First-principles data

Q: What does r2SCAN ΔSCF on r2SCAN+rVV10 geometries give for a Br atom (in Br3Hf; bonded to Hf) of the adsorbed product of the step O-H* + HfBr4 → O-HfBr3* + HBr on monoclinic HfO2(-111) hydroxylated to 2.3 bridged and 2.3 terminal OH groups/nm² (adsorption density 0.76 nm⁻²) (remark: not checked against measurements; the product may have lower forms)?
A: The ΔBE(Br 3d5/2) vs. Br bonded to Hf in HfBr4(g) is -2.20 eV, the Br 3d5/2 XPS shift due to initial-state effects, relative to Hf-bound Br in HfBr4 vapor is -1.30 eV and the final-state relaxation contribution to the Br 3d5/2 chemical shift from bromine bonded to hafnium in the free HfBr4 molecule is -0.90 eV.